Q: What does GGA-PBEsol give for migration of the Al_Zn–V_Zn pair in zinc oxide (ZnO) (path: the lowest for long-range travel within one plane, charge -1) (remark: a rival form or path lies close; not checked against measurements)?
A: The ΔP_min, lowest principal value of the transition-state elastic dipole tensor less the orientational average of the ground-state one (P > 0 for expansion) is -9.4 eV, the middle eigenvalue of ΔP = P_saddle − ⟨P_ground state⟩, with ⟨ ⟩ the average over orientations (positive for lattice expansion) is -3.8 eV and the largest principal value of the saddle-point elastic dipole tensor relative to the orientationally averaged ground-state dipole tensor (positive for lattice expansion) is -0.6 eV.

Task: estimate the RPBE//r2SCAN+rVV10 result for the reaction Cl* + H* → HCl(g) (recombinative desorption) at neighbouring atoms of two dimers in one row (Ge-Cl and Ge-H) on otherwise adsorbate-free Ge(001)-2×1 at −3.0% in-plane strain (2.41 nm² surface cell) (remark: not checked against measurements; a state with two lone dangling bonds may have a lower, spin-polarized form).
Answer: overall reaction energy, products separated 1.05 eV, reaction energy ΔE before by-product desorption, products adsorbed 1.07 eV and desorption energy of the gaseous product -0.02 eV

Task: estimate the optB88-vdW//rev-vdW-DF2 result for the reaction MoCp2(NH)* → MoCp2* + NH* on Mo/N-terminated β-Mo2N(001) (remark: this method puts whole depositions too far uphill; the program warned about an electronic state).
Answer: Δ_rE for separately adsorbed species -0.39 eV

Q: What does harmonic transition-state theory on RPBE//rev-vdW-DF2 give for Al(CH3CH(CH2)CH3)2(Me-amd)* → Al(CH3CH(CH2)CH3)(Me-amd)* + CH3CH(CH2)CH3* on the Al/Co-terminated CoAl(110) surface (Me-amd: N,N'-dimethylacetamidinate) (remark: the saddle has no imaginary mode on a rigid slab)?
A: The base-10 logarithm of the per-site reverse rate constant in s⁻¹ at 300 °C and unit coverages is -4.0 and the log10 of the fraction of gas-phase collisions with the surface that lead to reaction at 300 °C is -19.8.

Q: What does transition-state theory on r2SCAN+rVV10 give for one triplet O2 molecule in Si42C10O64 model of amorphous silicon oxycarbide containing 9 at.% carbon and no hydrogen (passing through a ring of 6 Si, 1 C and 5 O at one cell's bottleneck, centered 1.7 Å from the nearest atom of the glass before gas insertion, closest approach O to O 2.31 Å) (remark: not checked against measurements; the glass is a bond-switching model; the search can miss sites where the gas takes an electron or reacts; uncertain by an order of magnitude or more; a real film may be far more permeable)?
A: The log10 permeability coefficient (mol m⁻¹ s⁻¹ Pa⁻¹) for that cell at 25 °C, dilute gas is -52.8, the log10 permeability coefficient (mol m⁻¹ s⁻¹ Pa⁻¹) for that cell at 200 °C, dilute gas is -39.2, the log10 permeability coefficient (mol m⁻¹ s⁻¹ Pa⁻¹) for that cell at 400 °C, dilute gas is -32.2 and the log10 permeability coefficient (mol m⁻¹ s⁻¹ Pa⁻¹) for that cell at 900 °C, dilute gas is -25.0.

Task: estimate the HSE result for interstitial F in a-InGaZnO4 at a reduced density of 5.53 g/cm³ (Fermi energy at E_C, chemical potential set by ½F2) (remark: a learned potential made the glass; not checked against measurements).
Answer: site-to-site variation (standard deviation) of ΔH_f for the defect with charge -1 0.29 eV

Task: estimate the PBE0-D3(BJ)//ωB97X-D3(BJ) result for e + AlCl3(AsH3) → Cl + AlCl2(AsH3)+ + 2e (dissociative ionization, gas phase) (remark: not checked against measurements).
Answer: thermochemical reaction threshold ΔE(0 K) 11.44 eV

Task: estimate the r²SCAN result for the Σ51 (117)[1-10] symmetric tilt grain boundary in CsCl-type IrAl.
Answer: minimum Al–Al separation 2.59 angstrom, d_min(Al-Ir) 2.43 angstrom and minimum Ir–Ir separation 2.71 angstrom